Simulation summary

[DD-PBE0] (O2)_i in low-density a-InGaZnO4 (ρ = 4.75 g cm⁻³), site bordering a void, geometry at charge 0: spin-triplet O2, one O without metal bonds, the other with d(O–Zn) = 2.49 Å (remark: a learned potential made the glass; not checked against measurements, and a related check on crystals missed; one site in one model): transition level below conduction band (0/-2) = 0.78 eV, transition level below conduction band (0/-1) = 1.21 eV, transition level below conduction band (-1/-2) = 0.35 eV
[hybrid DFT (HSE06)] O-vacancy defect in a-In-Ga-Zn-O of metal composition In:Ga:Zn = 2:3:1 (atomic), 174-atom supercell, sample 5 (remark: a learned potential made the glass; not checked against measurements; the RPA puts such levels lower in energy): transition level below conduction band (+2/0, between each charge's most stable site) = -0.31 eV
[DD-PBE0] interstitial O in non-crystalline In-Zn oxide of metal ratio In:Zn = 1:5, avg. over sites (remark: a learned potential made the glass; not checked against measurements, and a related check on crystals missed): transition level below conduction band (0/-2) = 1.04 eV, transition level above valence band (0/-2) = 1.71 eV
[DFT (r2SCAN)] interstitial O in amorphous In-Ga oxide (In:Ga = 1:5), at a site where it rests at charge 0 as a peroxide ion, with O bonded to Ga at 2.00 Å, Ga at 2.02 Å, and O bonded to Ga at 1.86 Å, In at 2.52 Å (remark: a learned potential made the glass; not checked against measurements, and a related check on crystals missed; the RPA puts such levels lower in energy; one site in one model): transition level below conduction band (0/-2) = 1.08 eV